According to PET-OMAD-S (machine-learned potential), CdGaBiTe [R3m, #160] has a formation energy of -0.1 eV/atom.